{"compound": "YPtSb (100)/MgTa2O6 (100) interface", "method": "r2SCAN+rVV10", "work of separation [J/m²]": 1.04, "shortest distance across [Å]": 2.09, "interface dipole [eV]": -0.94}